crystal; case; method; remark; broken back-bond count per simulation cell
GaN(0001) having three Ga–OH and one Ga–H₂O per four top-layer Ga atoms, with 8.6 Ga–OH per nm² then converted to Ga–Br; lateral cell area of 1.05 nm²; r2SCAN+rVV10; "a rebuilt layer, which a real surface needn't reach; the polar slab has an unscreened field; the starting surface has a lower form"; 6
initially bare InP(110), after adsorbing 24.5 O per nm²; 1.47 nm² cell; r2SCAN+rVV10; a rebuilt layer, which a real surface needn't reach; 30
H-adsorbed ZrN(100) (θ = 9.5 H/nm², initially adsorbate-free surface); lateral cell area of 0.84 nm²; r2SCAN+rVV10; -; 0
initially bare α-Al2O3(1-102), after replacing 1.6 O per nm² by 2 Cl each; 1.22 nm² cell; r2SCAN+rVV10; a rebuilt layer, which a real surface needn't reach; 3
molybdenum (211) surface, bare before adsorption, with 16.5 × 10¹⁴ S atoms/cm² adsorbed; lateral cell area of 0.97 nm²; r2SCAN+rVV10; "a rebuilt layer, which a real surface needn't reach; r2SCAN+rVV10's magnetism here may be an artefact"; 24
initially unpassivated, dimerized silicon (100) in the buckled p(2×2) structure, after adsorbing 3.4 sulfur atoms per nm²; lateral cell area of 1.18 nm²; r2SCAN+rVV10; a rebuilt layer, which a real surface needn't reach; 2